Relaxed structures from a DFT study of Cl substituting for Mo at the coincidence interface of tetragonal MoSi2(110) with TiN(001)

They can include metastable forms and reference structures, such as a clean host or a free molecule. Learned potentials proposed many of the starting structures, and made any amorphous part.

A periodic cell (ClMo35N48Si72Ti48), relaxed in r2SCAN with the first 42 atoms held:
204
Lattice="9.0347 0 0 -2.2909 11.755 0 0 0 22.8702" pbc="T T T"
N 0.234 2.967 19.016
N 0.354 5.9 19.038
N 3.402 5.889 19.049
N 6.381 5.885 19.012
N 0.542 8.801 19.038
N 3.549 8.817 19.012
N 6.528 8.812 19.049
N 0.661 11.735 19.016
Ti 1.741 4.432 19.087
Ti 7.868 4.49 19.138
Ti 1.939 7.335 19.089
Ti -1.043 7.367 19.089
Ti 2.062 10.212 19.138
Ti -0.845 10.27 19.087
N 3.169 2.986 19.243
N 6.285 2.974 19.232
Ti 4.832 4.366 19.161
Ti 5.098 10.336 19.161
N -2.274 11.716 19.243
N 3.646 11.728 19.232
Ti 4.453 1.367 19.298
Ti 7.768 1.58 19.298
Ti 4.965 7.351 19.362
Ti 1.593 1.473 19.489
Mo 2.753 3.388 21.63
Mo -1.858 11.313 21.63
Si 2.808 0.728 21.701
Si 0.378 2.219 21.701
Mo 7.155 3.436 21.716
Si 0.463 4.779 21.66
Si 2.681 6.054 21.713
Si 7.207 6.079 21.724
Si 2.723 8.623 21.724
Si 7.25 8.648 21.713
Si 0.433 9.923 21.66
Mo 2.775 11.266 21.716
Si 7.232 0.849 21.844
Si 4.989 2.098 21.844
Si 4.942 4.861 21.774
Si 4.988 9.841 21.774
Mo 0.448 7.351 21.876
Mo 4.965 7.351 21.97
Si 1.557 0.197 1.058
Si 6.08 0.177 1.119
Mo 3.814 1.493 1.092
Mo 8.357 1.522 1.092
Si 1.581 2.818 1.063
Si 6.091 2.837 1.118
Si -0.717 4.13 1.069
Si 3.789 4.106 1.067
Mo 1.551 5.396 1.125
Si -0.701 6.734 1.114
Si 1.546 8.037 1.114
Mo -0.706 9.374 1.122
Si 1.563 10.637 1.07
Si 6.09 10.663 1.067
Mo 6.076 5.395 1.155
Si 3.793 6.735 1.161
Si 6.085 8.035 1.162
Mo 3.804 9.373 1.153
Si 2.683 0.887 3.363
Si 7.211 0.897 3.365
Si 0.41 2.191 3.368
Si 4.916 2.179 3.365
Mo 2.67 3.487 3.366
Mo 7.193 3.481 3.366
Si 0.417 4.804 3.357
Si 4.924 4.804 3.354
Si 2.643 6.096 3.38
Si 7.163 6.101 3.377
Mo 0.4 7.415 3.383
Mo 4.914 7.417 3.393
Si 2.666 8.722 3.378
Si 7.191 8.735 3.377
Si 0.383 10.024 3.364
Si 4.908 10.021 3.364
Mo -1.868 11.345 3.359
Mo 2.644 11.339 3.371
Si 1.517 0.266 5.616
Si 6.038 0.255 5.608
Mo 3.776 1.571 5.621
Mo 8.309 1.571 5.635
Si 1.537 2.885 5.631
Si 6.04 2.882 5.606
Si -0.747 4.175 5.605
Mo 1.512 5.481 5.639
Mo 6.027 5.48 5.607
Si -0.739 6.804 5.61
Si 3.777 6.788 5.636
Si 6.015 8.093 5.64
Mo -0.764 9.418 5.638
Mo 3.77 9.398 5.634
Si 1.504 10.713 5.611
Si 6.041 10.725 5.616
Si 3.769 4.173 5.657
Si 1.479 8.086 5.655
Mo 7.159 3.523 7.839
Si 7.102 6.147 7.766
Si 4.877 10.09 7.843
Mo 2.588 11.416 7.84
Si 2.655 0.944 7.9
Si 7.174 0.965 7.871
Si 4.875 2.238 7.865
Si 0.381 2.259 7.923
Mo 2.642 3.539 7.915
Si 0.349 4.912 7.878
Si 2.603 6.159 7.921
Mo 0.331 7.497 7.894
Mo 4.874 7.47 7.904
Si 2.599 8.796 7.853
Si 0.316 10.083 7.901
Mo -1.895 11.417 7.91
Si 4.944 4.888 8.007
Si 7.157 8.758 7.964
Si 6.003 0.296 9.998
Si 5.947 2.997 10.016
Si -0.61 4.105 10.003
Mo 3.7 9.524 9.951
Mo 3.803 1.579 10.131
Mo 1.398 5.549 10.06
Si 1.513 8.219 10.092
Si 5.89 8.411 10.113
Si 1.506 10.767 10.06
Si 5.956 10.841 10.083
Si 1.47 0.414 10.162
Mo 8.221 1.62 10.211
Si 1.591 2.91 10.234
Si 3.721 4.232 10.167
Si 3.621 6.965 10.168
Mo -0.821 9.545 10.254
Cl 6.652 5.859 10.597
Si -0.486 7.13 10.821
Ti 0.657 11.706 12.44
Ti -2.195 11.723 12.54
N 4.596 1.415 12.64
N 7.698 1.448 12.616
Ti 3.418 5.806 12.583
Ti 6.273 2.85 12.697
Ti 0.237 2.928 12.661
N -0.986 7.252 12.702
Ti 3.61 8.667 12.71
N -0.846 10.154 12.659
Ti 3.654 11.589 12.712
Ti 3.182 2.907 12.756
N 7.833 4.346 12.847
N 4.851 4.353 12.83
N 5.035 7.269 12.827
Ti 0.68 8.831 12.83
Ti 6.574 8.774 12.779
N 2.141 10.235 12.798
N 5.197 10.244 12.798
N 1.613 1.425 12.852
N 1.827 4.387 12.862
Ti 0.476 5.806 12.878
Ti 6.369 5.766 12.933
N 2.037 7.3 12.866
Ti 1.61 1.424 14.834
Ti 7.639 1.412 14.838
N 0.209 2.89 14.847
N 3.587 8.795 14.843
N 6.591 8.784 14.845
N -2.27 11.721 14.829
N 0.733 11.724 14.84
N 3.751 11.725 14.85
Ti 4.624 1.423 14.858
N 3.214 2.885 14.877
N 6.219 2.877 14.879
Ti 4.806 4.346 14.912
Ti 7.801 4.327 14.904
Ti 1.825 4.375 14.926
N 0.397 5.841 14.887
N 3.413 5.831 14.881
N 6.413 5.83 14.918
Ti -1.003 7.32 14.88
Ti 2.017 7.314 14.909
Ti 4.992 7.302 14.863
N 0.571 8.787 14.85
Ti -0.856 10.279 14.885
Ti 2.17 10.27 14.859
Ti 5.168 10.267 14.866
Ti 0.009 0.001 17.034
Ti 3.018 0.021 17.019
Ti 6.023 -0.001 17.011
N 1.601 1.45 17.021
Ti 0.176 2.871 17.015
Ti 3.204 2.907 17.015
N 1.803 4.388 17.036
N 7.818 4.377 17.045
Ti 0.382 5.861 16.971
Ti 3.434 5.886 17.042
Ti 6.377 5.867 16.984
N -1.043 7.342 17
N 1.977 7.33 17.02
N 4.977 7.335 17.023
Ti 0.553 8.819 16.955
Ti 3.583 8.787 17.003
Ti 6.539 8.797 16.992
N -0.876 10.276 16.996
N 2.138 10.283 17.024
N 5.154 10.288 17.044
N 7.628 1.443 17.061
N 4.614 1.452 17.071
Ti 6.224 2.891 17.06
N 4.802 4.37 17.063

A periodic cell (ClMo35N48Si72Ti48), relaxed in r2SCAN with the first 42 atoms held:
204
Lattice="9.0347 0 0 -2.2909 11.755 0 0 0 22.8702" pbc="T T T"
N 0.234 2.967 19.016
N 0.354 5.9 19.038
N 3.402 5.889 19.049
N 6.381 5.885 19.012
N 0.542 8.801 19.038
N 3.549 8.817 19.012
N 6.528 8.812 19.049
N 0.661 11.735 19.016
Ti 1.741 4.432 19.087
Ti 7.868 4.49 19.138
Ti 1.939 7.335 19.089
Ti -1.043 7.367 19.089
Ti 2.062 10.212 19.138
Ti -0.845 10.27 19.087
N 3.169 2.986 19.243
N 6.285 2.974 19.232
Ti 4.832 4.366 19.161
Ti 5.098 10.336 19.161
N -2.274 11.716 19.243
N 3.646 11.728 19.232
Ti 4.453 1.367 19.298
Ti 7.768 1.58 19.298
Ti 4.965 7.351 19.362
Ti 1.593 1.473 19.489
Mo 2.753 3.388 21.63
Mo -1.858 11.313 21.63
Si 2.808 0.728 21.701
Si 0.378 2.219 21.701
Mo 7.155 3.436 21.716
Si 0.463 4.779 21.66
Si 2.681 6.054 21.713
Si 7.207 6.079 21.724
Si 2.723 8.623 21.724
Si 7.25 8.648 21.713
Si 0.433 9.923 21.66
Mo 2.775 11.266 21.716
Si 7.232 0.849 21.844
Si 4.989 2.098 21.844
Si 4.942 4.861 21.774
Si 4.988 9.841 21.774
Mo 0.448 7.351 21.876
Mo 4.965 7.351 21.97
Si 1.566 0.211 1.059
Si 6.089 0.193 1.12
Mo 3.822 1.507 1.091
Mo 8.364 1.537 1.091
Si 1.589 2.832 1.064
Si 6.098 2.85 1.121
Si -0.708 4.141 1.073
Si 3.799 4.119 1.076
Mo 1.559 5.409 1.122
Si -0.694 6.746 1.117
Si 1.553 8.051 1.112
Mo -0.698 9.389 1.117
Mo 3.814 9.387 1.148
Si 1.57 10.652 1.071
Si 6.1 10.676 1.067
Mo 6.085 5.408 1.155
Si 3.802 6.748 1.161
Si 6.094 8.05 1.16
Si 2.699 0.915 3.369
Si 7.23 0.924 3.372
Si 0.427 2.215 3.369
Si 4.934 2.209 3.375
Mo 2.688 3.508 3.36
Mo 7.208 3.508 3.373
Si 0.432 4.829 3.364
Si 4.948 4.833 3.378
Si 2.662 6.122 3.363
Si 7.181 6.128 3.376
Mo 0.415 7.443 3.371
Mo 4.934 7.44 3.39
Si 2.683 8.752 3.37
Si 7.208 8.758 3.379
Si 0.4 10.049 3.36
Si 4.927 10.049 3.355
Mo -1.85 11.372 3.353
Mo 2.66 11.372 3.364
Si 1.539 0.299 5.623
Si 6.065 0.297 5.606
Mo 3.791 1.616 5.635
Mo 8.338 1.597 5.635
Si 1.546 2.914 5.641
Si -0.733 4.206 5.613
Si 3.779 4.21 5.625
Mo 1.538 5.503 5.602
Mo 6.056 5.521 5.638
Si -0.729 6.831 5.621
Si 3.793 6.827 5.646
Si 1.516 8.123 5.617
Si 6.039 8.121 5.642
Mo -0.741 9.456 5.629
Mo 3.791 9.45 5.599
Si 1.531 10.756 5.608
Si 6.065 10.754 5.609
Si 6.08 2.927 5.654
Si 0.407 4.943 7.783
Mo 0.409 7.565 7.787
Si 2.652 8.834 7.814
Si 4.904 10.126 7.823
Mo 2.631 11.469 7.838
Si 2.673 0.981 7.91
Si 7.217 1.022 7.876
Si 4.905 2.272 7.861
Mo 2.648 3.574 7.934
Mo 7.176 3.575 7.879
Si 4.899 4.916 7.873
Mo 4.872 7.518 7.874
Si 7.191 8.802 7.95
Si 0.364 10.125 7.886
Mo -1.87 11.443 7.918
Si 0.376 2.349 7.99
Si 2.571 6.184 7.975
Si 7.229 6.193 7.983
Mo 3.742 9.547 9.942
Si 6.083 0.293 9.998
Si 5.925 3.032 9.998
Mo 5.968 5.628 10.015
Si 1.501 8.352 10.003
Si 3.7 6.987 10.135
Si 5.85 8.267 10.114
Si 1.557 10.794 10.053
Si 5.993 10.833 10.071
Si 1.485 0.381 10.171
Mo 3.878 1.567 10.182
Mo 8.252 1.703 10.234
Si 1.641 2.808 10.238
Si 3.726 4.25 10.182
Mo -0.762 9.543 10.255
Cl 0.619 5.499 10.599
Si 7.742 4.189 10.899
Si -1.273 7.154 10.868
Ti 3.472 5.755 12.401
Ti -2.211 11.703 12.517
Ti 0.656 11.688 12.505
N 4.553 1.381 12.645
Ti 3.152 2.927 12.637
N 7.66 1.405 12.651
N 7.851 4.325 12.721
N -1.055 7.197 12.682
Ti 3.543 8.625 12.72
N -0.874 10.127 12.665
Ti 3.642 11.539 12.703
Ti 6.119 2.701 12.776
Ti 0.269 2.837 12.762
Ti 6.299 5.745 12.818
N 2.002 7.236 12.8
N 4.98 7.25 12.849
Ti 0.643 8.782 12.787
Ti 6.537 8.825 12.803
N 2.111 10.188 12.789
N 5.171 10.234 12.803
N 1.608 1.396 12.863
N 4.805 4.282 12.889
N 1.815 4.374 12.923
Ti 0.548 5.835 12.935
Ti 7.625 1.379 14.848
N 0.546 8.758 14.832
N 3.562 8.77 14.844
N 6.565 8.764 14.844
N 0.715 11.696 14.828
N 6.749 11.698 14.844
Ti 1.599 1.399 14.871
Ti 4.592 1.399 14.891
N 0.194 2.869 14.859
N 3.197 2.862 14.898
N 6.206 2.855 14.869
Ti 4.787 4.34 14.926
Ti 7.787 4.319 14.877
Ti 1.827 4.351 14.945
N 0.372 5.817 14.909
N 3.394 5.812 14.902
N 6.383 5.804 14.864
Ti -1.059 7.289 14.865
Ti 1.996 7.287 14.918
Ti 4.963 7.265 14.87
Ti 2.144 10.242 14.856
Ti 5.141 10.245 14.879
Ti -0.872 10.259 14.886
N 3.723 11.7 14.862
Ti 3.011 0.007 17.012
N 1.596 1.441 17.036
Ti 0.165 2.871 16.998
Ti 6.218 2.882 17.039
N 1.799 4.379 17.045
N 7.806 4.372 17.025
Ti 0.369 5.847 16.959
Ti 3.431 5.879 17.047
Ti 6.377 5.853 16.985
N -1.053 7.332 16.994
N 1.967 7.321 17.019
N 4.971 7.323 17.024
Ti 0.545 8.809 16.955
Ti 3.573 8.78 17.001
Ti 6.526 8.783 16.982
N -0.886 10.265 16.997
N 2.128 10.268 17.02
N 5.145 10.277 17.047
Ti 3.718 11.733 17.028
Ti 6.741 11.746 17.045
N 4.606 1.442 17.076
N 7.617 1.43 17.066
Ti 3.196 2.897 17.07
N 4.793 4.359 17.072

A periodic cell (ClMo35N48Si72Ti48), relaxed in r2SCAN with the first 42 atoms held:
204
Lattice="9.0347 0 0 -2.2909 11.755 0 0 0 22.8702" pbc="T T T"
N 0.234 2.967 19.016
N 0.354 5.9 19.038
N 3.402 5.889 19.049
N 6.381 5.885 19.012
N 0.542 8.801 19.038
N 3.549 8.817 19.012
N 6.528 8.812 19.049
N 0.661 11.735 19.016
Ti 1.741 4.432 19.087
Ti 7.868 4.49 19.138
Ti 1.939 7.335 19.089
Ti -1.043 7.367 19.089
Ti 2.062 10.212 19.138
Ti -0.845 10.27 19.087
N 3.169 2.986 19.243
N 6.285 2.974 19.232
Ti 4.832 4.366 19.161
Ti 5.098 10.336 19.161
N -2.274 11.716 19.243
N 3.646 11.728 19.232
Ti 4.453 1.367 19.298
Ti 7.768 1.58 19.298
Ti 4.965 7.351 19.362
Ti 1.593 1.473 19.489
Mo 2.753 3.388 21.63
Mo -1.858 11.313 21.63
Si 2.808 0.728 21.701
Si 0.378 2.219 21.701
Mo 7.155 3.436 21.716
Si 0.463 4.779 21.66
Si 2.681 6.054 21.713
Si 7.207 6.079 21.724
Si 2.723 8.623 21.724
Si 7.25 8.648 21.713
Si 0.433 9.923 21.66
Mo 2.775 11.266 21.716
Si 7.232 0.849 21.844
Si 4.989 2.098 21.844
Si 4.942 4.861 21.774
Si 4.988 9.841 21.774
Mo 0.448 7.351 21.876
Mo 4.965 7.351 21.97
Si 1.55 0.206 1.05
Si 6.073 0.186 1.112
Mo 3.805 1.503 1.08
Mo 8.349 1.532 1.081
Si 1.573 2.826 1.053
Si 6.083 2.846 1.109
Si -0.722 4.138 1.063
Si 3.786 4.117 1.062
Mo 1.545 5.405 1.112
Mo 6.072 5.405 1.143
Si -0.707 6.743 1.11
Si 1.54 8.048 1.111
Mo -0.713 9.384 1.109
Mo 3.797 9.381 1.14
Si 1.554 10.647 1.066
Si 6.083 10.671 1.063
Si 3.785 6.745 1.154
Si 6.081 8.048 1.157
Si 7.194 0.911 3.347
Si 0.395 2.205 3.345
Mo 2.657 3.505 3.333
Mo 7.179 3.501 3.349
Si 0.403 4.822 3.345
Mo -1.88 11.362 3.338
Mo 2.631 11.357 3.345
Si 2.672 0.902 3.35
Si 4.906 2.197 3.352
Si 4.92 4.826 3.35
Si 2.631 6.116 3.362
Si 7.157 6.125 3.362
Mo 0.388 7.435 3.363
Mo 4.906 7.436 3.375
Si 2.652 8.745 3.368
Si 7.181 8.752 3.37
Si 0.372 10.041 3.352
Si 4.894 10.04 3.353
Si 1.511 0.284 5.61
Si 6.018 0.284 5.593
Mo 3.76 1.594 5.584
Mo 8.287 1.583 5.589
Si 1.507 2.898 5.572
Si 6.021 2.901 5.615
Si -0.775 4.2 5.589
Si 3.746 4.195 5.581
Mo 1.493 5.505 5.598
Mo 6.021 5.511 5.597
Si -0.758 6.823 5.611
Si 3.765 6.828 5.611
Si 1.469 8.117 5.633
Si 6 8.121 5.629
Mo -0.782 9.446 5.611
Mo 3.741 9.441 5.603
Si 1.486 10.742 5.601
Si 6.017 10.743 5.59
Si 0.339 2.271 7.829
Mo 2.568 3.61 7.782
Mo 7.108 3.562 7.828
Si 0.306 4.933 7.843
Si 4.867 4.894 7.807
Mo 0.335 7.539 7.83
Si 4.86 10.106 7.827
Mo 2.588 11.441 7.829
Si 2.653 1.008 7.881
Si 7.148 0.988 7.851
Si 4.811 2.265 7.9
Si 2.573 6.223 7.87
Si 7.107 6.208 7.913
Mo 4.856 7.516 7.852
Si 2.597 8.823 7.867
Si 7.144 8.806 7.919
Si 0.322 10.11 7.892
Mo -1.908 11.435 7.871
Si 3.594 4.593 9.938
Si 5.968 0.36 10.009
Si 6.042 2.981 10.029
Si 1.21 3.151 9.998
Mo 5.902 5.537 10.011
Mo 1.345 5.621 10.008
Mo 3.725 9.538 9.974
Si 5.934 10.811 10.043
Si 1.341 0.317 10.133
Mo 8.258 1.679 10.144
Si 8.113 4.399 10.115
Si 1.388 8.218 10.097
Si 5.971 8.152 10.09
Si 1.5 10.8 10.056
Si 3.654 7.073 10.202
Mo -0.837 9.523 10.213
Si -0.885 6.955 10.684
Cl 3.286 2.351 10.755
Ti 0.632 11.648 12.342
Ti 3.452 5.779 12.421
N -0.832 10.168 12.643
Ti -2.226 11.715 12.618
N 7.696 1.441 12.672
Ti 6.293 2.889 12.735
N -1.018 7.216 12.651
Ti 3.572 8.659 12.716
Ti 3.659 11.626 12.727
Ti 0.242 2.878 12.81
N 7.873 4.346 12.822
Ti 0.5 5.785 12.792
Ti 6.406 5.797 12.783
N 2.041 7.275 12.842
Ti 0.638 8.784 12.791
Ti 6.562 8.794 12.757
N 2.125 10.232 12.816
N 5.189 10.244 12.797
N 1.645 1.403 12.899
N 4.687 1.405 12.91
N 1.865 4.314 12.869
N 4.813 4.314 12.897
N 5.009 7.288 12.855
Ti 3.278 2.884 12.991
N 0.569 8.768 14.831
N 3.583 8.786 14.848
N 6.593 8.777 14.827
N -2.266 11.705 14.849
Ti 1.612 1.377 14.89
Ti 4.673 1.407 14.928
Ti 7.654 1.41 14.886
N 0.225 2.883 14.875
N 6.244 2.882 14.896
Ti 7.819 4.346 14.899
Ti 1.83 4.381 14.946
Ti 4.843 4.383 14.934
N 0.405 5.834 14.85
N 3.416 5.825 14.902
N 6.418 5.832 14.858
Ti -1.022 7.292 14.85
Ti 2.019 7.295 14.897
Ti 4.988 7.285 14.851
Ti -0.844 10.263 14.88
Ti 2.154 10.256 14.862
Ti 5.168 10.256 14.87
N 0.742 11.707 14.901
N 3.766 11.708 14.898
N 3.233 2.884 15.001
Ti 0.021 0.002 17.03
Ti 3.029 0.013 17.035
Ti 0.185 2.882 17.002
Ti 3.194 2.887 17.048
N 1.805 4.392 17.048
N 7.819 4.384 17.042
Ti 0.383 5.863 16.967
Ti 3.442 5.885 17.049
Ti 6.397 5.873 16.998
N -1.041 7.34 16.99
N 1.975 7.324 17.013
N 4.982 7.333 17.017
Ti 0.55 8.806 16.951
Ti 3.578 8.781 17.01
Ti 6.533 8.781 16.989
N -0.875 10.264 16.996
N 2.141 10.271 17.033
N 5.158 10.281 17.047
N 1.604 1.444 17.062
N 7.633 1.439 17.086
N 4.624 1.45 17.127
Ti 6.236 2.898 17.087
N 4.813 4.373 17.08
Ti 3.732 11.742 17.06

A periodic cell (ClMo35N48Si72Ti48), relaxed in r2SCAN with the first 42 atoms held:
204
Lattice="9.0347 0 0 -2.2909 11.755 0 0 0 22.8702" pbc="T T T"
N 0.234 2.967 19.016
N 0.354 5.9 19.038
N 3.402 5.889 19.049
N 6.381 5.885 19.012
N 0.542 8.801 19.038
N 3.549 8.817 19.012
N 6.528 8.812 19.049
N 0.661 11.735 19.016
Ti 1.741 4.432 19.087
Ti 7.868 4.49 19.138
Ti 1.939 7.335 19.089
Ti -1.043 7.367 19.089
Ti 2.062 10.212 19.138
Ti -0.845 10.27 19.087
N 3.169 2.986 19.243
N 6.285 2.974 19.232
Ti 4.832 4.366 19.161
Ti 5.098 10.336 19.161
N -2.274 11.716 19.243
N 3.646 11.728 19.232
Ti 4.453 1.367 19.298
Ti 7.768 1.58 19.298
Ti 4.965 7.351 19.362
Ti 1.593 1.473 19.489
Mo 2.753 3.388 21.63
Mo -1.858 11.313 21.63
Si 2.808 0.728 21.701
Si 0.378 2.219 21.701
Mo 7.155 3.436 21.716
Si 0.463 4.779 21.66
Si 2.681 6.054 21.713
Si 7.207 6.079 21.724
Si 2.723 8.623 21.724
Si 7.25 8.648 21.713
Si 0.433 9.923 21.66
Mo 2.775 11.266 21.716
Si 7.232 0.849 21.844
Si 4.989 2.098 21.844
Si 4.942 4.861 21.774
Si 4.988 9.841 21.774
Mo 0.448 7.351 21.876
Mo 4.965 7.351 21.97
Si 1.572 0.177 1.066
Si 6.093 0.157 1.122
Mo 3.827 1.474 1.097
Mo 8.373 1.499 1.092
Si 1.596 2.797 1.061
Si 6.102 2.817 1.111
Si -0.706 4.109 1.071
Si 3.803 4.086 1.076
Mo 1.566 5.376 1.128
Si -0.686 6.716 1.117
Si 1.559 8.017 1.122
Mo -0.691 9.354 1.131
Si 1.577 10.619 1.075
Si 6.105 10.643 1.074
Mo 6.088 5.379 1.156
Si 3.81 6.715 1.165
Si 6.1 8.015 1.168
Mo 3.82 9.351 1.162
Mo 7.215 3.443 3.343
Si 0.452 4.772 3.345
Si 2.716 0.853 3.38
Si 7.232 0.856 3.366
Si 4.949 2.146 3.397
Si 0.442 2.151 3.369
Mo 2.691 3.45 3.373
Si 4.953 4.763 3.367
Si 2.672 6.06 3.388
Si 7.198 6.069 3.38
Mo 0.429 7.375 3.397
Mo 4.949 7.373 3.414
Si 2.695 8.69 3.388
Si 7.224 8.699 3.392
Si 0.41 9.989 3.373
Si 4.934 9.985 3.376
Mo -1.84 11.309 3.375
Mo 2.667 11.307 3.373
Si -0.724 4.109 5.483
Si 1.572 0.203 5.635
Si 6.087 0.206 5.613
Mo 8.355 1.484 5.616
Si 3.799 4.12 5.629
Mo 6.056 5.442 5.627
Si 1.53 8.043 5.649
Mo 3.797 9.363 5.637
Si 1.554 10.661 5.623
Si 6.078 10.662 5.634
Mo 3.827 1.527 5.651
Si 1.542 2.826 5.668
Si 6.126 2.846 5.696
Mo 1.547 5.428 5.663
Si -0.709 6.724 5.674
Si 3.807 6.758 5.656
Si 6.058 8.053 5.655
Mo -0.708 9.358 5.658
Si 2.748 0.871 7.94
Si 7.23 0.945 7.901
Si 4.957 2.18 7.9
Mo 2.705 3.458 7.941
Si 4.994 4.783 7.874
Si 7.102 6.253 7.909
Mo 0.416 7.435 7.93
Mo 4.917 7.455 7.887
Si 2.661 8.741 7.911
Si 0.395 10.026 7.93
Si 4.921 10.027 7.87
Mo -1.827 11.325 7.929
Mo 2.658 11.36 7.868
Si 0.485 2.055 7.968
Cl 8.029 3.87 8.011
Si 0.731 4.99 7.981
Si 2.783 6.138 8.005
Si 7.207 8.76 7.974
Si 6.116 2.981 9.929
Si 6.093 0.15 10.009
Mo 6.011 5.518 10.011
Mo 3.788 9.392 10.013
Si 3.835 4.153 10.145
Si 1.606 10.642 10.121
Si 6.031 10.659 10.09
Si 1.549 0.298 10.2
Mo 3.912 1.53 10.229
Si 1.533 2.794 10.185
Mo 1.531 5.407 10.228
Si -0.724 6.795 10.191
Si 1.52 8.065 10.25
Si 6.05 8.061 10.227
Mo -0.719 9.467 10.235
Mo 8.257 1.442 10.336
Si 3.784 6.844 10.256
Si 8.053 4.386 10.854
Ti 0.669 11.717 12.524
N 4.574 1.439 12.616
N 7.68 1.471 12.628
Ti 0.308 2.945 12.607
Ti 3.669 11.612 12.642
Ti -2.198 11.734 12.581
Ti 6.104 2.832 12.738
Ti 3.141 2.946 12.659
N 7.853 4.403 12.698
Ti 3.424 5.834 12.698
Ti 6.407 5.938 12.716
Ti 3.534 8.703 12.716
N -0.865 10.184 12.699
N 4.798 4.347 12.839
N 1.804 4.484 12.762
Ti 0.452 5.972 12.843
N -1.063 7.316 12.842
Ti 0.585 8.82 12.842
Ti 6.563 8.829 12.766
N 2.118 10.25 12.833
N 5.181 10.298 12.825
N 1.615 1.444 12.856
N 4.993 7.335 12.894
N 1.999 7.351 12.86
N 6.029 0.001 14.848
Ti 7.625 1.437 14.783
Ti 1.604 1.46 14.838
N 0.198 2.924 14.821
N 6.217 2.908 14.833
Ti 7.812 4.381 14.839
N 6.394 5.847 14.838
N 0.718 11.746 14.834
N -2.28 11.751 14.84
Ti 4.603 1.443 14.86
N 3.201 2.921 14.856
Ti 1.799 4.394 14.903
Ti 4.809 4.384 14.887
N 0.379 5.869 14.865
N 3.393 5.859 14.861
Ti -1.065 7.324 14.905
Ti 1.985 7.346 14.923
Ti 4.989 7.334 14.878
N 0.55 8.818 14.87
N 3.568 8.819 14.855
N 6.57 8.819 14.861
Ti -0.874 10.299 14.905
Ti 2.172 10.311 14.877
Ti 5.135 10.29 14.881
Ti -0.004 0.016 17.035
Ti 3.014 0.036 17.013
Ti 6.014 0.013 17.043
N 1.597 1.467 17.016
N 7.623 1.46 17.047
Ti 0.174 2.896 17.008
Ti 3.195 2.922 17.029
Ti 6.225 2.915 17.01
N 1.794 4.399 17.013
N 7.811 4.393 17.003
Ti 0.364 5.859 16.957
Ti 3.426 5.888 17.024
Ti 6.374 5.875 17.002
N 1.967 7.338 17.024
N 4.972 7.343 17.026
N -1.054 7.352 17.017
Ti 0.543 8.829 16.967
Ti 3.579 8.809 17.011
Ti 6.525 8.805 17.01
N -0.887 10.291 17.007
N 2.131 10.294 17.027
N 5.146 10.305 17.049
N 4.609 1.471 17.062
N 4.799 4.381 17.051
